Crystal; Symmetry; Functional; Remark; Result
AgVF5; C2/c; r2SCAN+U; -; "mean Ag Bader volume 19.9 Å^3; mean V Bader volume 6.6 Å^3; mean F Bader volume 14.9 Å^3"
NH4ScAs2O7; P21/c; r2SCAN; -; "occupation n_2p per N atom 4.2; DOS-weighted average of E − E_VBM over occupied N 2p states -6.80 eV; occupation n_1s per H atom 0.4; DOS-weighted average of E − E_VBM over occupied H 1s states -6.82 eV; occupation n_3d per Sc atom 1.1; DOS-weighted average of E − E_VBM over occupied Sc 3d states -2.73 eV"
GaZrBr5; C2/c; r2SCAN+rVV10; -; splitting of the top two valence bands 0.47 eV
BaCu5ZnP2; P4/mmm; r2SCAN; -; g(EF) 0.21 per eV per atom
Bi2NiCoO6; P21/c; r2SCAN+U; -; "log-log slope of magnetic moment versus volume 1.76; B 171 GPa"
TaSn2; Fddd; r2SCAN; -; "ε2 at 0.5 eV excluding the intraband (Drude) term 70; ε2 at 0.75 eV excluding the intraband (Drude) term 45; ε2 at 1 eV excluding the intraband (Drude) term 30; ε2 at 1.25 eV excluding the intraband (Drude) term 23; ε2 at 1.5 eV excluding the intraband (Drude) term 20; ε2 at 2 eV excluding the intraband (Drude) term 20"
V2OF5; P1; r2SCAN+U; -; "modulus of rigidity (G) 42.5 GPa; elastic modulus 87.0 GPa; Poisson's ratio ν 0.02; crystal density 3.54 g/cc; B 24.4 GPa; universal anisotropy index A^U 3.1"
La2PtAg; P21/m; r2SCAN; metallic, and in good metals electrons carry most of the heat; "Pugh's ductility index (B/G) 5.07; longitudinal sound velocity 3.06 km/s; transverse sound velocity 1.21 km/s; Debye sound velocity vD 1.37 km/s; Debye temperature 136 K; lower limit of lattice thermal conductivity 0.34 W/mK"
Sr2MnPt4Sb3; P-4m2; r2SCAN; -; "closest Pt–Sb contact distance 2.63 Å; closest Mn–Pt contact distance 2.64 Å; closest Sr–Pt contact distance 3.47 Å"
Y4AgC2; Cmcm; r2SCAN; -; "closest Y–C contact distance 2.48 Å; closest Y–Ag contact distance 2.97 Å"
BaRh2P4; I4/mmm; r2SCAN; -; "σ_abs/V for a small spherical nanoparticle in water at λ = 400–700 nm 20 μm²/μm³; σ_abs/V for a small spherical nanoparticle in water at λ = 700–1350 nm 8.3 μm²/μm³"
LaCrSnO6; P-31c; r2SCAN+U; -; "mean La Bader volume 19.3 Å^3; mean Cr Bader volume 6.3 Å^3; mean Sn Bader volume 9.9 Å^3; mean O Bader volume 14.1 Å^3"